Computed values

PBEsol predicts that the (10-10) surface of Si2CGe [P63mc] (14.7 Å film) has an electronic density of states near the Fermi level (within about 0.2 eV) of 0.227 states/eV per atom. PBE gives the (11-20) surface of GaAlNAs [#160] (t_film = 3.5 Å) a mean nearest-neighbor separation of 1.983 Å, a distance between the top and bottom atomic planes of the slab of 2.888 Å and a shortest interatomic distance of 1.808 Å. r2SCAN gives a neutral In-on-Ga antisite (site 2 of 3) in Cu4InGa3O8 [#10] (32-atom simulation cell) a mean outward displacement of first-shell atoms from the defect site of 0.127 Å and a displacement d_max of the most displaced host atom of 0.146 Å. PBEsol predicts that the (110) surface of bcc Ta (t_film = 13.9 Å) has a work function Φ of 4.83 eV. As measured, it has a work function of 4.8 eV (bcc, single crystal, (110) face, thermionic emission).